First-principles data

1. Ti<sub>2</sub>Nb<sub>6</sub>Ru (C2/m): r2SCAN mean Bader charge (Ti) 0.98 e, mean Bader charge (Nb) -0.04 e, mean Bader charge (Ru) -1.74 e
2. Eu(OH)Br·2H<sub>2</sub>O (P4/nmm): r²SCAN+rVV10 shifted to the HSE06 gap onset of direct absorption at 1 per μm 3.92 eV, calculated onset above band gap 0.55 eV, onset of direct absorption at 10 per μm 4.50 eV, direct absorption at 589 nm 0.00 per μm, efficiency of an ideal solar cell 0.5 μm thick by direct absorption 0.2 %